{"compound": "tetragonal Hg4SiO4", "space_group": "P-421c, no. 114", "method": "r2SCAN+rVV10", "atomic volume [Å³/atom]": 18.2}
{"compound": "tetragonal FeCoAl3", "space_group": "P4/mmm, no. 123", "method": "r²SCAN", "largest atomic magnetic moment [μ_B]": 0.78, "saturation magnetization [T]": 0.00, "modulus of the electron spin polarization P(E_F) [%]": 0.00, "lowest energy among non-FM spin configurations, referenced to FM [meV per magnetic atom]": -9}